Simulation summary

| compound | symmetry | method | remark | surface energy [J/m2] |
|---|---|---|---|---|
| BeAlB(110) surface | F-43m, cubic | r2SCAN+rVV10 | - | 2.07 |
| half-Heusler HfPdSn(100) surface | F-43m, cubic | r2SCAN+rVV10 | may be polar | 2.07 |